Computed values

CoPtB (Fdd2) | DFT (r2SCAN) | size of the spin moment per cobalt atom with spin-orbit interaction included: 0.86 Bohr magnetons | total spin magnetic moment with spin-orbit coupling: 0.74 μB per formula unit
HfVBr₆ (P3̄1m) | r²SCAN+U+rVV10 | size of the spin moment per vanadium atom with spin-orbit interaction included: 2.49 Bohr magnetons
MnPtPuO6 (C2/c) | r²SCAN+U | size of the spin moment per manganese atom with spin-orbit interaction included: 3.44 Bohr magnetons | size of the spin moment per plutonium atom with spin-orbit interaction included: 2.67 Bohr magnetons | total spin magnetic moment with spin-orbit coupling: 6.85 μB per formula unit
Ca₆NiSb₂ (P6̄2m) | r²SCAN+rVV10 | size of the spin moment per nickel atom with spin-orbit interaction included: 0.32 Bohr magnetons
LiNpBr₆ (R3̄) | r²SCAN+U | size of the spin moment per neptunium atom with spin-orbit interaction included: 2.33 Bohr magnetons
BaCuCmO2(BO3) (P4bm) | r²SCAN+U | size of the spin moment per copper atom with spin-orbit interaction included: 0.59 Bohr magnetons | magnitude of the Cm spin magnetic moment with spin-orbit coupling: 6.34 Bohr magnetons
PaSn₂Se₄ (Pbam) | r²SCAN+rVV10 | size of the spin moment per protactinium atom with spin-orbit interaction included: 0.88 Bohr magnetons
Rb2Sc2PaS6 (C2/m) | r²SCAN+rVV10 | size of the spin moment per protactinium atom with spin-orbit interaction included: 0.78 Bohr magnetons | total spin magnetic moment with spin-orbit coupling: 0.93 μB per formula unit
4H(a)-tantalum diselenide | r²SCAN+rVV10 | size of the spin moment per tantalum atom with spin-orbit interaction included: 0.27 Bohr magnetons | total spin magnetic moment with spin-orbit coupling: 0.53 μB per formula unit
TlCrSn₂Cl₈ (P1̄) | r²SCAN+U+rVV10 | size of the spin moment per chromium atom with spin-orbit interaction included: 2.72 Bohr magnetons | total spin magnetic moment with spin-orbit coupling: 3.00 μB per formula unit
TlUO₃ (Pm3̄m) | r²SCAN+U | size of the spin moment per uranium atom with spin-orbit interaction included: 0.87 Bohr magnetons
ScRhIr₂B₂ (Cmmm) | DFT (r2SCAN) | size of the spin moment per scandium atom with spin-orbit interaction included: 0.25 Bohr magnetons
Rb₃LiU₃Se₈ (R3̄m) | r²SCAN+rVV10 | size of the spin moment per uranium atom with spin-orbit interaction included: 1.87 Bohr magnetons | total spin magnetic moment with spin-orbit coupling: 5.68 μB per formula unit
LiPb₂US₅ (Cmc2₁) | r²SCAN+rVV10 | size of the spin moment per uranium atom with spin-orbit interaction included: 1.06 Bohr magnetons
MgVPt₆ (P4/mmm) | DFT (r2SCAN) | size of the spin moment per vanadium atom with spin-orbit interaction included: 1.19 Bohr magnetons
Fr2AgAmCl6 (Fm-3m) | r²SCAN+rVV10 | size of the spin moment per americium atom with spin-orbit interaction included: 5.55 Bohr magnetons
TaNb₂Ru₃ (Pmma) | DFT (r2SCAN) | size of the spin moment per niobium atom with spin-orbit interaction included: 0.24 Bohr magnetons
MnCu₅Sn₂ (P4/mmm) | DFT (r2SCAN) | size of the spin moment per manganese atom with spin-orbit interaction included: 3.81 Bohr magnetons | total spin magnetic moment with spin-orbit coupling: 3.70 μB per formula unit
RhPdPt₁₄ (Amm2) | DFT (r2SCAN) | size of the spin moment per rhodium atom with spin-orbit interaction included: 0.78 Bohr magnetons | size of the spin moment per palladium atom with spin-orbit interaction included: 0.24 Bohr magnetons | size of the spin moment per platinum atom with spin-orbit interaction included: 0.18 Bohr magnetons | total spin magnetic moment with spin-orbit coupling: 3.40 μB per formula unit
TaFe₂B₄ (Immm) | DFT (r2SCAN) | size of the spin moment per iron atom with spin-orbit interaction included: 1.95 Bohr magnetons
NiMnSnTe3 (Cmcm) | r²SCAN+rVV10 | size of the spin moment per manganese atom with spin-orbit interaction included: 3.92 Bohr magnetons | total spin magnetic moment with spin-orbit coupling: 3.84 μB per formula unit
Rb₂NiPt₂O₆ (C2/m) | r²SCAN+U | size of the spin moment per nickel atom with spin-orbit interaction included: 1.69 Bohr magnetons | total spin magnetic moment with spin-orbit coupling: 2.00 μB per formula unit
CsFePaO₅ (C2/c) | r²SCAN+U | size of the spin moment per iron atom with spin-orbit interaction included: 3.18 Bohr magnetons
Ni₂Pd₃Pt₂ (C2/m) | DFT (r2SCAN) | size of the spin moment per nickel atom with spin-orbit interaction included: 1.13 Bohr magnetons | size of the spin moment per palladium atom with spin-orbit interaction included: 0.26 Bohr magnetons | size of the spin moment per platinum atom with spin-orbit interaction included: 0.37 Bohr magnetons | total spin magnetic moment with spin-orbit coupling: 3.56 μB per formula unit